Computed values

P substituting for Ti at the (131) twin boundary in C54 TiSi2, one solute atom per 0.73 nm², with a the shortest axis and c the longest
functional: PBEsol
remark: not checked against measurements
segregation energy from a substitutional site in bulk TiSi2 (negative if bound) (most stable site): -1.24 eV